Computed values

According to harmonic transition-state theory on optB88-vdW//rev-vdW-DF2, the reaction Ru(cymene)(tmm)* → Ru(cyclo[C(CH(CH3)2)CHCHC(CH2)CHCH])(tmm)* + H* on Ru(0001) precovered with 7.5 NH per nm² (1.59 nm² cell, cymene: p-cymene, tmm: trimethylenemethane) (remark: the same calculation in rev-vdW-DF2 missed its lab check on clean surfaces' barriers; the layer has a lower arrangement that the search missed; any barrier to entering the layer is left out; may be too fast, as any rise to the separated fragments isn't counted) has a log10 of the reactive sticking coefficient at 300 °C, neglecting site blocking by the layer of -3.7.
According to harmonic transition-state theory on RPBE//rev-vdW-DF2, the reaction Ni(iPr-amd)2* → Ni(CH3CH(CH3)NC(CH2)NCH(CH3)CH3)(iPr-amd)* + H* on Ni/Si-terminated NiSi(111) precovered with 1.3 N(CH3)2 per nm² (1.54 nm² cell, iPr-amd: N,N'-diisopropylacetamidinate) (remark: may be too fast, as any rise to the separated fragments isn't counted) has a log10 of the reactive sticking coefficient at 300 °C, neglecting site blocking by the layer of -32.7.
According to harmonic transition-state theory on optB88-vdW//rev-vdW-DF2, the reaction Rh(cod)(Cp)* → Rh(Cp)* + cod* on Rh(111) precovered with 5.1 H per nm² (1.57 nm² cell, cod: 1,5-cyclooctadiene) (remark: the same calculation in rev-vdW-DF2 missed its lab check on clean surfaces' barriers; any barrier to entering the layer is left out; DFT didn't follow the whole path; may be too fast, as any rise to the separated fragments isn't counted) has a log10 of the reactive sticking coefficient at 300 °C, neglecting site blocking by the layer of -3.4.
At the harmonic transition-state theory on rev-vdW-DF2 level, the reaction HCOOH* → CHOH* + O* on Mo(110) precovered with 1.1 PhMe per nm² (1.75 nm² cell) (remark: this method missed its lab check on clean surfaces' barriers; any barrier to entering the layer is left out) shows a log10 of the reactive sticking coefficient at 300 °C, neglecting site blocking by the layer of 0.0.
According to harmonic transition-state theory on r²SCAN+rVV10//rev-vdW-DF2, (CH3)2NNH2* → CH3N(CH2)NH2* + H* on Ir(111) precovered with 1.9 hfac nm⁻² (1.61 nm² cell, hfac: hexafluoroacetylacetonate) (remark: the same calculation in rev-vdW-DF2 missed its lab check on clean surfaces' barriers; any barrier to entering the layer is left out; may be too fast, as any rise to the separated fragments isn't counted) has a log10 of the reactive sticking coefficient at 300 °C, neglecting site blocking by the layer of 0.0.
According to harmonic transition-state theory on rev-vdW-DF2, WBr5* → WBr4* + Br* on tetragonal WSi2(112), Si-terminated, 4.8 CH3 nm⁻² precoverage (supercell area of 1.24 nm²) (remark: this method missed its lab check on clean surfaces' barriers; the surface itself rearranges; the layer rearranges into a higher form than its reference, and a lower one may exist; any barrier to entering the layer is left out; may be too fast, as any rise to the separated fragments isn't counted) has a log10 of the reactive sticking coefficient at 300 °C, neglecting site blocking by the layer of -3.1.
According to harmonic transition-state theory on rev-vdW-DF2, Al(CH$_3$)$_2$Cl(ads) → Al(CH$_3$)$_2$(ads) + Cl(ads) on Al-terminated Al$_3$Ta(110), CH$_3$O-precovered at 8.6 nm⁻² (slab area 1.4 × 10⁻¹⁴ cm² per cell) (remark: this method missed its lab check on clean surfaces' barriers; the layer has a lower arrangement that the search missed; the saddle has no imaginary mode on a rigid slab; the surface itself rearranges; the layer rearranges into a higher form than its reference, and a lower one may exist; may be too fast, as any rise to the separated fragments isn't counted) has a log10 of the reactive sticking coefficient at 300 °C, neglecting site blocking by the layer of -22.2.
According to harmonic transition-state theory on RPBE//rev-vdW-DF2, Si$_3$H$_8$* → SiH$_3$SiHSiH$_3$* + H* on Si-terminated IrSi(011) (b < a < c) with 8.9 Cl nm⁻² preadsorbed (slab area 1.57 × 10⁻¹⁴ cm² per cell) (remark: any barrier to entering the layer is left out) has a log10 of the reactive sticking coefficient at 300 °C, neglecting site blocking by the layer of -26.0.
At the harmonic transition-state theory on rev-vdW-DF2 level, MoI$_4$* → MoI$_3$* + I* on the Si-terminated tetragonal MoSi$_2$(112) surface with 4.0 N(CH$_3$)$_2$/nm² preadsorbed (slab area 1.24 × 10⁻¹⁴ cm² per cell) (remark: this method missed its lab check on clean surfaces' barriers; the saddle has no imaginary mode on a rigid slab; the layer rearranges into a higher form than its reference, and a lower one may exist; may be too fast, as any rise to the separated fragments isn't counted) shows a log10 of the reactive sticking coefficient at 300 °C, neglecting site blocking by the layer of -9.1.
According to harmonic transition-state theory on rev-vdW-DF2, the elementary step Si$_2$Cl$_6$* → SiCl$_2$SiCl$_3$* + Cl* on CoSi(100) (Co/Si termination, CH$_2$CHCH$_2$ precoverage 2.6 nm⁻²) (slab area 1.17 × 10⁻¹⁴ cm² per cell) (remark: this method missed its lab check on clean surfaces' barriers; may be too fast, as any rise to the separated fragments isn't counted) has a log10 of the reactive sticking coefficient at 300 °C, neglecting site blocking by the layer of 0.0.
At the harmonic transition-state theory on rev-vdW-DF2 level, CH$_3$CHCH$_2$* → CH$_2$CHCH$_2$* + H* on Si-terminated PtSi(011) (b < a < c) with 12.7 Pt nm⁻² preadsorbed (slab area 1.58 × 10⁻¹⁴ cm² per cell) (remark: this method missed its lab check on clean surfaces' barriers; the layer has a lower arrangement that the search missed; the surface itself rearranges; counts from the reactant's rearranged layer; the layer is metastable) shows a reactive sticking coefficient at 300 °C (log10) of 0.0.
At the harmonic transition-state theory on optB88-vdW//rev-vdW-DF2 level, the reaction Cu(dmap)2* → Cu(dmap)* + dmap* on Al-terminated θ-CuAl2(001) precovered with 10.9 O per nm² (1.83 nm² cell, dmap: 1-dimethylamino-2-propoxide) (remark: the same calculation in rev-vdW-DF2 missed its lab check on clean surfaces' barriers; the layer has a lower arrangement that the search missed; the surface itself rearranges; the layer rearranges into a higher form than its reference, and a lower one may exist) shows a log10 of the reactive sticking coefficient at 300 °C, neglecting site blocking by the layer of 0.0.
According to harmonic transition-state theory on RPBE//rev-vdW-DF2, the reaction Si$_2$Cl$_6$* → 2 SiCl$_3$* on Si-terminated NbSi$_2$(10$\bar{1}$2) precovered with 7.8 Cl per nm² (slab area 1.53 × 10⁻¹⁴ cm² per cell) (remark: the surface itself rearranges; counts from the reactant's rearranged layer; the top may be too high, as its layer is in a higher form than the reactant's; only an estimate, as no saddle converged; may be too fast, as any rise to the separated fragments isn't counted) has a log10 of the reactive sticking coefficient at 300 °C, neglecting site blocking by the layer of -55.9.
At the harmonic transition-state theory on r²SCAN+rVV10//rev-vdW-DF2 level, the reaction Co(CH2CHCH2)(CO)3* → Co(CH2CHCH)(CO)3* + H* on Si-terminated CoSi2(111) precovered with 6.1 Co per nm² (1.49 nm² cell) (remark: the same calculation in rev-vdW-DF2 missed its lab check on clean surfaces' barriers; may include the slab's own magnetism; may be too fast, as any rise to the separated fragments isn't counted; further bonds break past the saddle) shows a reactive sticking coefficient at 300 °C (log10) of 0.0.